DFT results

| Formula | Space group | System | Theory | Result |
|---|---|---|---|---|
| MgZr(SO4)3 | R3c | - | r2SCAN shifted to the HSE06 gap | refractive index in the long-wavelength limit 1.59; clamped-ion dielectric permittivity ε(∞) 2.54; refractive index at 589 nm 1.61; long-wavelength birefringence 0.006; Δn at 589 nm 0.007; Abbe number Vd 50 |
| Hf₄C₂BiS | P6̄m2 | - | r²SCAN | principal component of the electric field gradient at the sulfur site 2.60 ×10²¹ V/m²; asymmetry parameter of the electric field gradient at S 0.00; abs(CQ) for S 4.37 MHz; highest ν_NQR(S) 2.18 MHz |
| CuRhSrBa | R3m | - | r2SCAN+rVV10 | ⟨ε2^inter⟩ (800–2500 nm) 29 |
| Sn₂InAu₉ | P1̄ | 119Sn Mössbauer spectrum | r²SCAN | isomeric shift of Sn referred to CaSnO₃ or SnO₂ 2.32 mm/s; electric quadrupole splitting at the tin nucleus 0.29 mm/s; principal component of the electric field gradient at the tin site 3.08 ×10²¹ V/m²; asymmetry parameter of the electric field gradient at Sn 0.98 |
| EuRuOsP2 | I-4m2 | - | r²SCAN | imaginary part of the dielectric constant due to interband transitions at 3 eV 14; imaginary part of the dielectric constant due to interband transitions at 5 eV 8.0 |
| AlPt₅Sc | P4/mmm | - | r²SCAN | Fermi-level DOS including spin-orbit effects 0.57 per eV per atom; atomisation energy per atom including spin-orbit effects 5.68 eV per atom |
| SnSr₃S₄ | Pmmm | - | r2SCAN+rVV10 | average QTAIM charge of Sr 1.52 e; average QTAIM charge of Sn 1.03 e; average QTAIM charge of S -1.40 e |
| CuPbK₂F₈ | P1̄ | - | r²SCAN | energy above the hull (EAH) 56 meV/atom; atomisation energy per atom 3.66 eV per atom; crystal density 4.06 g/cm3; E_form (SOC) -2.348 eV per atom |
| Y₄PS₃ | Cmmm | - | r²SCAN | principal component of the electric field gradient at the phosphorus site -0.39 ×10²¹ V/m²; asymmetry parameter of the electric field gradient at P 0.19 |
| Ba₂Ge₃ | Cmcm | - | r²SCAN | calculated band gap 0.00 eV |
| CaV₂P₃O₁₂ | C2 | - | r2SCAN+U | modulus of elasticity in shear 56.6 GPa; modulus of elasticity 150 GPa; Poisson's ratio 0.32; crystal density 3.12 g/cm3; incompressibility K 140 GPa; universal anisotropic index 0.07 |
| NiPt₂O₆As | C2/c | - | r2SCAN+U | Ni 3d orbital occupancy per atom 8.2; band center ε_3d − EF of occupied Ni states -3.70 eV; Pt 5d orbital occupancy per atom 7.8; band center ε_5d − EF of occupied Pt states -3.82 eV; As 4s orbital occupancy per atom 1.3; band center ε_4s − EF of occupied As states -8.25 eV |
| cesium hexafluoroarsenate (CsAsF₆) | R3̄ | - | r²SCAN | bulk modulus B 15 GPa |
| ordered Y₂BiAs₀.₅P₀.₅ | P2/m | - | r2SCAN+rVV10 | elastic constant C44 61.9 GPa; elastic constant C55 61.6 GPa; elastic constant C66 44.5 GPa; elastic constant C15 -18.4 GPa; elastic constant C25 18.3 GPa; elastic constant C35 0.0 GPa |
| AlTeI | C2/m | - | r2SCAN+rVV10 | energy offset between the first and second valence bands 0.08 eV |
| C₁₆H₁₄Cu₂I₂S₂ | P1̄ | - | HSE06 | calculated band gap 3.69 eV |